α-Ti; r2SCAN; resistivity–mean free path product in the basal plane: 12.94 10⁻¹⁶ Ω m²; bulk resistivity × MFP, c direction: 10.44 10⁻¹⁶ Ω m²